First-principles data

At the PBEsol+DMFT level, the Fe_V defect in Ba2S4V (I4/mmm, #139) (1 in 5) shows a largest long-lived d-shell local moment in the paramagnetic state of 2.900 μB and a highest instantaneous on-site magnetic moment of the d electrons of 3.062 μB.
At the PBEsol+DMFT level, a (101) film of Zr2TiZn3 (about 12 Å thick ({310} on the underlying cubic axes)) shows a largest long-lived d-shell local moment in the paramagnetic state of 0.534 μB, a highest instantaneous on-site magnetic moment of the d electrons of 1.808 μB and a quasiparticle mass enhancement of 1.167.
At the PBEsol+DMFT level, a (100)-oriented surface of NbTaTi (I4mm, #107) (4.9 Å film) shows a largest long-lived d-shell local moment in the paramagnetic state of 0.204 μB, a highest instantaneous on-site magnetic moment of the d electrons of 1.807 μB and a quasiparticle mass enhancement of 1.134.
At the PBEsol+DMFT level, Cu3Au-type Ni3Sn shows a largest long-lived d-shell local moment in the paramagnetic state of 0.086 μB and a highest instantaneous on-site magnetic moment of the d electrons of 0.984 μB.
According to PBEsol+DMFT, the (110) surface of Ti3In (Fm-3m) (6.9 Å film) has a largest long-lived d-shell local moment in the paramagnetic state of 1.122 μB, a highest instantaneous on-site magnetic moment of the d electrons of 1.935 μB and a quasiparticle mass enhancement of 1.751.
At the PBEsol+DMFT level, Co7Ge3 (C2/m, #12) shows a largest long-lived d-shell local moment in the paramagnetic state of 0.499 μB, a highest instantaneous on-site magnetic moment of the d electrons of 1.484 μB and a quasiparticle mass enhancement of 1.711.
At the PBEsol+DMFT level, Nb substituting for V in 1T-VSe2 (P-3m1) (1 in 9) shows a largest long-lived d-shell local moment in the paramagnetic state of 0.734 μB and a highest instantaneous on-site magnetic moment of the d electrons of 1.963 μB.
According to PBEsol+DMFT, HfNiP (Pnma, #62) has a largest long-lived d-shell local moment in the paramagnetic state of 0.015 μB and a highest instantaneous on-site magnetic moment of the d electrons of 0.988 μB.
At the PBEsol+DMFT level, Cl6CrCsV (P312, #149) shows a largest long-lived d-shell local moment in the paramagnetic state of 3.007 μB and a highest instantaneous on-site magnetic moment of the d electrons of 3.127 μB.
At the PBEsol+DMFT level, CoSn2 (I4/mcm, #140) shows a largest long-lived d-shell local moment in the paramagnetic state of 0.176 μB and a highest instantaneous on-site magnetic moment of the d electrons of 1.392 μB.
At the PBEsol+DMFT level, Ti substituting for Zr (6-fold site) in Zr10FeSb5 (C2) (1 in 20) shows a largest long-lived d-shell local moment in the paramagnetic state of 0.983 μB and a highest instantaneous on-site magnetic moment of the d electrons of 2.030 μB.
According to PBEsol+DMFT, the Cu_Cd defect (site 3 of 4) in Cd4MgS8Zn3 (Cm, #8) (12.5% Cu) has a largest long-lived d-shell local moment in the paramagnetic state of 0.010 μB and a highest instantaneous on-site magnetic moment of the d electrons of 0.219 μB.